Simulation summary

With PBEsol ΔSCF on r2SCAN+rVV10 geometries, we obtain for a surface Cu atom (bonded to 8 Cu, and to O of the adsorbate; 0.1 Å above the adsorbate-free surface's top heavy atom; one of 4 alike) beside adsorbed atomic O on pristine Cu(100) (surface coverage 0.99 nm⁻²) a binding energy of the Cu 2p3/2 photoemission line (zero at the Fermi level, calibrated using one measured line) of 932.35 eV and a Cu 2p3/2 core-level shift with respect to the substrate line of -0.47 eV. With HSE06 ΔSCF on r2SCAN+rVV10 geometries, we obtain for a surface Cu atom (bonded to 2 O; 0.6 Å below the adsorbate-free surface's top heavy atom) beside reacted 1,3-dimethylimidazol-2-ylidene (turned into C5H8N2O (with O from the slab, with no bond to the surface)) on bare (111) face of Cu2O (surface coverage 0.81 nm⁻²) (remark: its lab check passed, but had no case like this; another termination may be more stable; the surface is metastable, as it has a lower form; includes a rearrangement of the slab; its calibration, in a metal, may not carry over; other products may be lower; less sure for a transition metal in a compound) an EB(Cu 2p3/2) (adsorbate-free surface E_vac = 0, calibrated to one experimental line) of 937.67 eV.